Computed values

When rock-salt NaBr (space group Fm-3m) (+1.12% shear strain between [110] and [001]) is calculated with TM, the E_strain is 0.164 meV/atom and the shear stress component is 0.187 GPa.

When CaIrO3-type MgSiO3 (-2% uniaxial strain parallel to [010]) is calculated with DFT (r2SCAN), the E_strain is 4.549 meV/atom and the tension-positive uniaxial stress is -8.513 GPa.